formula  case  functional  remark  result
gas-phase reaction Hf(OMe)4 + NH3 → Hf(NH2)(OMe)3 + MeOH  -  ωB97M(2)//PBE0-D3(BJ)  not checked against measurements  reaction enthalpy change, ΔH_rxn (298 K) 73.3 kJ mol⁻¹
gas-phase reaction Ru(tmm)(CO)3 → Ru(CO)3 + tmm  tmm: trimethylenemethane  RPBE//PBE0-D3(BJ)  not checked against measurements; a species has a lower, rearranged form  molar enthalpy of reaction at 298 K 354.7 kJ mol⁻¹